Calculated properties

diamond cubic Si (Fd-3m), interstitial Ca, charge +1, spin 1/2, about C3v symmetry, nucleus: Si with 4 Si at 2.31 to 2.51 Å and 1 Ca at 2.55 Å, 2.55 Å from the atom with the most spin by DD-PBE0 on HSE06 geometries (remark: probably depends on the cell's size) → ∫(ρ↑ − ρ↓) dV over the atom's Voronoi cell 0.022 electrons